ωB97M-V//r2SCAN+rVV10 predicts that Ta(NMe2)5 adsorbed on bare monoclinic HfO2(001) (coverage 0.95 per nm², reacted: split into TaC8H24N4 (on Hf and O) and C2H6N (on Hf), 1 Ta-N bond opened) (remark: not checked against measurements; the clean slab may have lower forms; other products may be lower) has a reactive adsorption energy from the gas (negative if exothermic) of -3.41 eV.

PW6B95-D3(BJ)//ωB97X-D3(BJ) predicts that the protolytic elimination of HCl from RuCl₄ + H₂O₂ to form Ru(OOH)Cl₃ in the gas phase (remark: the same calculation in ωB97M-V missed its lab check on activation energies; a ground state's spin is unsure; spin-contaminated; part of the path wasn't followed, so the barrier may be higher) has an enthalpy of the singlet transition state relative to the separated reactants at 298 K of 21.2 kJ/mol.

HSE06 gives the complex formed by a vacant As site and antisite Ga on the As sublattice (VAs–GaAs) in ZB gallium monoarsenide (charge +2, spin 1/2, about Cs symmetry, nucleus: Ga with 4 As at 2.45 to 2.47 Å, 6.15 Å from the atom with the most spin, mean of 2 alike) (remark: probably depends on the cell's size) a spin density integrated over the atom's Voronoi cell of 0.019 electrons, a local s-channel spin population (PAW-sphere projection) of 0.002 electrons, a N_p↑ − N_p↓ in the atom's PAW sphere of 0.013 electrons and an integrated d spin density inside the atomic PAW sphere of 0.004 electrons.

rev-vdW-DF2 gives Zr_Rh in the outermost atomic layer of Rh(100) (remark: this method missed its lab check on pure metals) a Zr_Rh defect formation energy with chemical potentials from solid Zr and solid Rh of -2.62 eV and an energy of segregation from the corresponding site 3.7 Å deep to this site (negative if favorable) of -0.62 eV.

transition-state theory with Eckart tunneling on PBE0-D3(BJ)//ωB97X-D3(BJ) gives the protolytic elimination of HCl from MoO(CH₃O)₃Cl + CH₃OH to form MoO(CH₃O)₄ in the gas phase (remark: the same calculation in ωB97M-V missed its lab check on rates) a log10 rate constant (cm3 molecule-1 s-1, 100 °C, high-P limit) of -15.8, a log10 rate constant (cm3 molecule-1 s-1, 200 °C, high-P limit) of -15.5, a log10 rate constant (cm3 molecule-1 s-1, 300 °C, high-P limit) of -15.4 and a log10 rate constant (cm3 molecule-1 s-1, 400 °C, high-P limit) of -15.3.

r2SCAN gives the complex formed by Li incorporated on the Ga sublattice and Hf incorporated on the Ga sublattice (LiGa–HfGa) in beta-gallium sesquioxide (charge -1, on the Ga site with 6 O at 1.94 to 2.07 Å, atom: Li with 6 O at 1.96 to 2.36 Å, part of the defect) a Li Bader charge q (ground state) of 0.87 e.

ωB97M-V/SMD//B3LYP-D4 with 12 explicit outer waters and a learned potential's vibrations gives the aqueous conversion of [Sc(C3H3O4)(H2O)5]²⁺ (pentagonal bipyramidal, singlet, ligand bound by 2 carboxyl O, protonated at carboxyl O) to [Sc(C3H3O4)(H2O)7]²⁺ (dodecahedral, singlet, ligand bound by 1 carboxyl O, protonated at carboxyl O) (balanced by liquid water; ligand, in any protonation state: malonate) (remark: not checked against measurements; unsure by about 10 kJ/mol) a standard Gibbs energy change (ΔG°, 25 °C) of 9.0 kJ/mol.

r2SCAN on HSE06 geometries predicts that the complex formed by a substitutional S dopant and a substitutional Al dopant (SC–AlC) in diamond (carbon) (charge 0, spin 1/2, about Cs symmetry, nucleus: C with 4 C at 1.51 to 1.58 Å, 2.43 Å from the atom with the most spin, mean of 2 alike) has a spin density integrated over the atom's Voronoi cell of 0.011 electrons.

r2SCAN+rVV10 gives the band of the rock of CH3 bonded to Si (2 modes per cell) at the reacting site after the step SiH3CH3(g) → SiH3* + CH3* (at the two atoms of one dimer (bare Si and bare Ge)) on Si(001)-(2×1) surface terminated with hydrogen except at the reaction site (in-plane cell area of 2.4 nm²) (remark: not checked against measurements; the product may have lower forms) a surface-normal component of the infrared intensity per cell of 0.2 km/mol.

r2SCAN with HSE06 band edges gives Ge on Se's site in zinc-blende ZnSe (F-43m) (remark: a charge may not be stable; an unsure finite-size correction; may be too deep; the host's gap may be too narrow) a transition level ε(4+/2+) measured from the VBM of 0.15 eV and a transition level ε(4+/2+) measured down from the CBM of 2.27 eV.

optB86b-vdW on r2SCAN geometries predicts that Fe diffusion via vacancies in TiB₂ (titanium diboride) (#191) (on the Ti sublattice, in a pair with one Ti vacancy) (remark: not checked against measurements; activation energies built on it missed their lab check) has a migration barrier within the (001) plane of 5.14 eV, an upper limit on the migration energy for diffusion in all three dimensions of 8.57 eV and a highest saddle-point energy for solute jumps, relative to the most stable solute–vacancy pair of 2.97 eV.

ωB97M-V//ωB97X-D3(BJ) predicts that the gas-phase dissociative ionization e⁻ + Cr(CO)4(SMe2) → Cr(CO)3(SMe2) + CO⁺ + 2 e⁻ (remark: not checked against measurements) has a 0 K thermochemical threshold energy of 15.80 eV.

r2SCAN+rVV10 predicts that a ferroelectric o-phase (Pca21) Hf₀.₅Zr₀.₅O₂ (001) layer between two grounded Nb-terminated NbN (111) contacts (8 cation layers, ordered alloy, rock-salt NbN strained to match the film, abrupt interfaces, single domain, polarization referenced to cubic fluorite) (remark: the same calculation in HSE06 missed its lab check; an electrode reconstructed; electrons in the film probably pin an interface's barrier) has an electron barrier Φ_e at the interface with positive bound polarization charge of 0.36 eV.

PBEsol on r2SCAN geometries gives Bi incorporated on the Ti sublattice (BiTi) in TiSi₂ (titanium disilicide) (#63) (remark: not checked against measurements) a solution energy of Bi relative to bulk Bi and bulk Ti of 7.19 eV.

LC-ωPBE predicts that a Si dangling bond with three O back-bonds near the nitrided SiO₂/Si₀.₇₅Ge₀.₂₅(110) interface, with the Si₀.₇₅Ge₀.₂₅ strained to Si (6.1 Å into the amorphous SiO2 from interface 1, total charge 0, reaction: Si• + H2O → Si-OH + H) (remark: one path at one site in one model; the bonds that change differ from those named; only one step of a longer route, starting from an intermediate; the products have a lower arrangement; not checked against measurements) has a backward barrier of 1.16 eV.

TASK on r2SCAN geometries predicts that bulk CdTe (F-43m) in which 3.12% of the cadmium sites are occupied by lithium (impurity density 4.5×10²⁰ cm⁻³) (neutral dopant repeated periodically, cell clamped at the dopant-free r2SCAN+rVV10 lattice, SO coupling ignored) (remark: not checked against measurements) has a root-mean-square matrix element for hole scattering by dopants, multiplied by the cell volume, at wavevector transfer 0.48 Å⁻¹ and 0.18 eV from the band edge of 20 eV Å³.

ωB97X-D3(BJ) predicts that gaseous GaCl2(iPr-amd)⁻ (doublet, anion of: dichloro(N,N'-diisopropylacetamidinato)gallium) has a largest ∠Cl–Ga–N of 157 degrees and a ∠N–Ga–N of 60 degrees.

PBEsol (partly with r2SCAN force constants) + T-matrix and Boltzmann transport gives an interstitial Au atom (Auᵢ) in wurtzite aluminium nitride (#186) (q = +1, defect density 1×10²⁰ cm⁻³, without phonon-carrier scattering, orientational average) (remark: the same calculation in r2SCAN missed its lab check on dopants that give free carriers; the defect's scattering is probably a little low; rough, as an atom is too loosely held to be harmonic) a κ_L (300 K, boundary MFP 20 nm) of 23.8 W/(m K), a κ_L (300 K, boundary MFP 100 nm) of 43.1 W/(m K) and a κ_L (300 K, boundary MFP 1000 nm) of 59.3 W/(m K).

HSE06 gives indium interstitial close to the amorphous Al₂O₃/amorphous InGa₃Zn₂O₈ interface (5.7 Å into the amorphous InGa3Zn2O8 from interface 2, bonded to 6 O at charge +3, bonded to 1 In + 3 O at charge +1) (remark: one site in one model; a metastable level; the glass itself may hold the carrier; this method missed its lab check) a (+2/+1) charge transition level above the VBM of amorphous InGa₃Zn₂O₈ of 2.46 eV, a separation between the amorphous InGa₃Zn₂O₈ conduction-band edge and the +2/+1 trap level, E_C − E_t of 0.40 eV, a (+2/+1) charge transition level above the VBM of amorphous Al₂O₃ of 2.05 eV and a separation between the amorphous Al₂O₃ conduction-band edge and the +2/+1 trap level, E_C − E_t of 3.38 eV.

TASK on r2SCAN geometries predicts that bulk GaSb (F-43m) in which Si substitutes for 6.25% of the Ga (N_Si = 1.1×10²¹ cm⁻³) (neutral dopant repeated periodically, cell clamped at the dopant-free r2SCAN+rVV10 lattice, SO coupling ignored) (remark: the same calculation in HSE06 missed its lab check) has a calculated Δ(E_C − E_V) on doping for the host-like band edges of -0.080 eV.

HSE06 ΔSCF on r2SCAN geometries gives the complex formed by Ge incorporated on the Al sublattice and Ge incorporated on the Al sublattice (GeAl–GeAl) in corundum (aluminum(III) oxide) (charge 0, atom: O with 2 Al at 1.83 to 1.87 Å and 1 Ge at 1.91 Å, 1.9 Å from the defect) (remark: such values missed their lab check) an O 1s core-level shift relative to the perfect crystal of -0.32 eV.

r2SCAN+rVV10 predicts that an M-phase (P21/c) ZrO₂ (1̄11) film with 6 layers of metal ions and vacuum on both sides (unpassivated, 1 Hf on Zr sites per 44 Å² surface cell, dopants in the top cation layer) (remark: not checked against measurements; the k-mesh can miss a band edge) has an E_vac − E_VBM at the surface closest to the dopants of 6.87 eV, an ionization potential on the side away from the dopants of 6.82 eV, an electron affinity of the surface near the dopants of 3.00 eV, a depth of the conduction band minimum below the vacuum level of the far face of 2.95 eV and a calculated bandgap (counting any surface states) of 3.86 eV.

r2SCAN+rVV10 gives GaN:In (16.7 cat%), layered hexagonal structure with the layers fixed flat (on a wurtzite-phase (0001) template at +2% epitaxial strain, single quasirandom Ga₄₀In₈N₄₈ supercell) a mean atomic charge of Ga from Bader analysis of 1.69 e, a mean atomic charge of In from Bader analysis of 1.65 e and a mean atomic charge of N from Bader analysis of -1.68 e.

LAK on r2SCAN geometries predicts that an O atom (bonded to 3 In and 1 Ga; 2.95 Å from the defect) at an O vacancy holding one H (charge +1; as H on metal; the missing O was bonded to 3 In and 1 Ga; nearest metals Ga at 1.8 Å, In at 2.2 Å, In at 2.5 Å, In at 2.8 Å and In at 3.6 Å) in amorphous InGaZnO_x (In/Ga/Zn molar ratio 10/1/1) (remark: such values missed their lab check; a learned potential made the glass; the structure isn't a minimum in HSE06) has a NQCC C_Q for ¹⁷O of -2.58 MHz.

harmonic transition-state theory on RPBE//rev-vdW-DF2 gives the reaction cyclo[CCH2CH2CHCHCH2CH2CH]* → cyclo[CCCH2CH2CHCHCH2CH2]* + H* on Ir(100) a log₁₀ of the forward rate constant k_f (s⁻¹) at 200 °C of 12.2, a log₁₀ of the forward rate constant k_f (s⁻¹) at 300 °C of 12.3, a log₁₀ of the forward rate constant k_f (s⁻¹) at 400 °C of 12.5 and a log10 of the reverse reaction rate per site in s⁻¹ at unit coverages and 300 °C of 5.6.

binary-encounter-Bethe (BEB) theory on G0W0 levels//ωB97X-D3(BJ) predicts that gaseous TeBr(NH2) (name: amidobromotellurium) (remark: not checked against measurements) has a total electron impact ionisation cross-section at 10 eV of 0.516 Å², a total electron impact ionisation cross-section at 12 eV of 1.58 Å², a total electron impact ionisation cross-section at 15 eV of 3.74 Å², a total electron impact ionisation cross-section at 20 eV of 6.72 Å², a total electron impact ionisation cross-section at 30 eV of 10.3 Å² and a total electron impact ionisation cross-section at 50 eV of 12.6 Å².

r2SCAN predicts that the complex formed by a vacant Ga site and B incorporated on the Ga sublattice (VGa–BGa) in wurtzite gallium mononitride (#186) (charge -1, C1 symmetry, local vibrational mode: the highest of 6 found about its light atoms) has a kinetic energy distribution (KED) fraction for the B atom in the defect of 0.51, a normalized kinetic energy distribution (KED) weight in the mode for a neighboring N atom 1.59 Å away from the defect's B of 0.19, a normalized kinetic energy distribution (KED) weight in the mode for a neighboring N atom 1.68 Å away from the defect's B of 0.07, a normalized kinetic energy distribution (KED) weight in the mode for a neighboring N atom 1.66 Å away from the defect's B of 0.07, a normalized kinetic energy distribution (KED) weight in the mode for a neighboring N atom 1.64 Å away from the defect's B of 0.05 and an angle between the c axis and the displacement of the defect B atom of 69 degrees.

r2SCAN gives an ordered alloy with arsenic at a site fraction x = 1/16 on the germanium sublattice of Ge (germanium) (#227) (neutral Ge₁₅As supercell, space group F4̄3m, uniaxial tension along [111], all other stress components relaxed) a relative change in volume ΔV/V_0 under 1% tensile strain of 0.5 %, a relative change in volume ΔV/V_0 under 2.5% tensile strain of 1.4 %, a relative change in volume ΔV/V_0 under 5% tensile strain of 3.0 %, a relative change in volume ΔV/V_0 under 7.5% tensile strain of 4.9 %, a relative change in volume ΔV/V_0 under 10% tensile strain of 6.7 % and a relative change in volume ΔV/V_0 under 12.5% tensile strain of 8.7 %.

r2SCAN + T-matrix and Boltzmann transport predicts that Er incorporated on the Ga sublattice (ErGa) in ZnInGaO₄ (IGZO) (#160) (ordered model, q = 0, orientational average) (remark: this method missed its lab check; the real, disordered material conducts heat much less well) has a defect concentration for a 50% reduction in lattice thermal conductivity at 300 K of 9.7e+20 cm⁻³.

r2SCAN-D4//ωB97X-D3(BJ) predicts that gaseous Co(CF3)(CO)3 (name: tricarbonyl(trifluoromethyl)cobalt) (remark: a ground state's spin is unsure) has an electronic energy of the triplet state with respect to the singlet state of 0.40 eV.

r2SCAN gives rock salt-type ZnO:Co (8.33% of cations) (0 GPa, Zn₄₄Co₄O₄₈ quasirandom supercell, single configuration) (remark: not checked against measurements) a unit-cell dimension a of 4.265 Å.

transition-state theory with Eckart tunneling on ωB97M-V//ωB97X-D3(BJ) (ωB97X-V for some structures) predicts that gas-phase silyl group transfer between WOF₄ and SiHCl₃ producing WO(SiCl₃)F₃ and HF (remark: not checked against measurements) has a log10 rate constant (cm3 molecule-1 s-1, 100 °C, high-P limit) of -43.8, a log10 rate constant (cm3 molecule-1 s-1, 200 °C, high-P limit) of -37.7, a log10 rate constant (cm3 molecule-1 s-1, 300 °C, high-P limit) of -33.7 and a log10 rate constant (cm3 molecule-1 s-1, 400 °C, high-P limit) of -30.8.